Computed values

Formula & Symmetry & System & Method & Remark & Work function Φ [eV] \\
\hline
CaNi2Ga2 & I4/mmm & (100) facet, 8.1 Å film & r2SCAN & - & 3.9 \\
HfTi2Te6 & P-31m & sheet, 1 layer & rev-vdW-DF2 & doubtful & 4.9 \\